Computed values

- surface-hydroxylated m-HfO2(-111) (2.3 OH_t and 2.3 OH_br per nm²), Hf atom (in C6H17HfN2O; bonded to 2 N and O, and to 2 O of the surface) of the adsorbed product of the step O-Hf(NEtMe)3* + H2O → O-Hf(NEtMe)2(OH)* + HNEtMe (earlier: Hf(NEtMe)4 binds at O-H and loses NEtMe as HNEtMe), adsorbed at a surface density of 0.76 × 10¹⁴ per cm²: r2SCAN ΔSCF on r2SCAN+rVV10 geometries (remark: not checked against measurements; the product may have lower forms; less sure for a transition metal in a compound) Hf 4f7/2 core-level shift (CLS) referenced to Hf coordinated by 4 N in the free Hf(NEtMe)4 molecule 0.67 eV, initial-state part of the Hf 4f7/2 shift (relative to Hf bonded to 4 N in gaseous Hf(NEtMe)4) 1.36 eV, final-state (screening) part of the Hf 4f7/2 shift (relative to Hf bonded to 4 N in gaseous Hf(NEtMe)4) -0.69 eV